Simulation summary

According to r²SCAN and HSE06, AlFeLa3S7 in P63 (remark: signs depend on the cell's orientation) has a piezoelectric constant e14 of -0.11 C m⁻², a piezoelectric constant e15 of 0.09 C m⁻², a piezoelectric constant e31 of 0.17 C m⁻² and a piezoelectric constant e33 of -1.70 C m⁻². At the HSE level, spinel tricobalt tetrasulfide shows an electronic dielectric constant of 11.5, an optical refractive index of 3.39, a double refraction of 0.000, an electronic zero-frequency reflectivity R(0) of 0.296 and an electronic polarizability of 19.6 Å³ per formula unit. According to r²SCAN+rVV10, CuPt-ordered In2AsP in R3m (for T = 300 K) has a 3rd-order/2nd-order force ratio in percent for thermal displacements with classical statistics of 18, a 4ph percentage of the scattering rate of heat-carrying modes of 32 and a 100 × κC/(κP + κC) of 0.00. According to r²SCAN+rVV10, indium monosulfide (InS) in P63/mmc (for T = 300 K) has an intragrain lattice thermal conductivity along a for a grain size of 100 nm of 7.8 W/m·K, a b-axis lattice thermal conductivity of a single 100 nm grain of 7.8 W/m·K and a phonon thermal conductivity in the c direction inside one 100 nm grain of 1.0 W/m·K. According to r²SCAN, Co2TaScSb2 in Pmn21 has a largest thickness-shear coupling k² of 1.6 %, a maximum e31,f of 0.58 C m⁻² and a max. energy harvesting FoM of 1.5 GPa. According to r²SCAN+rVV10 and r²SCAN, C5H9ErN2O8 in C2221 has a vibrational frequency with the highest IR intensity of 3459 cm^-1, an intensity of the strongest IR band of 1640 km/mol, a combined IR intensity of all vibrational modes of 14428 km/mol and a largest ωLO among the polar modes of 3478 cm^-1. According to r²SCAN, CuLa3O2S3 in Pnma (remark: without LO-TO splitting) has an ω_max(Γ) of 491 cm^-1. According to r²SCAN + SOC, CB electrons in GaRh2Nb2Sb in I-42d (remark: The undoped crystal's own electrons and holes change the coefficient by 10 μV/K or more up to 10¹⁸ per cm³ at 600 K and up to 10¹⁹ at 900 K, and the second set's often at heavier doping and lower temperature too. Those values hang on the gap, and on giving electrons and holes the same relaxation time. HSE06 gives these bands a gap of 0.91 eV) has a (PF/τ)_max (300 K) of 7.2 ×10¹⁰ W/(m K² s), a (PF/τ)_max (600 K) of 19 ×10¹⁰ W/(m K² s) and a (PF/τ)_max (900 K) of 30 ×10¹⁰ W/(m K² s).